DFT results

compound & symmetry & functional & result \\
\hline
C$_{2}$ZnN$_{2}$Se$_{2}$ & P2$_{1}$/c, no. 14 & r2SCAN+D3(BJ) & ρ$_{calc}$ 3.396 g/cm^3; average nearest-neighbor distance 1.458 Å; lattice constant a 5.481 Å; b 3.904 Å; lattice parameter c 12.60 Å; angle between the a and c axes of the conventional cell 92.85 ° \\
FeRh$_{4}$ & R$\bar{3}$m, no. 166 & PBEsol & ρ$_{calc}$ 11.82 g/cm^3; average nearest-neighbor distance 2.603 Å; lattice constant a 2.657 Å; lattice parameter c 32.22 Å; average distance from the Fe site to its 12 nearest neighbors 2.612 Å \\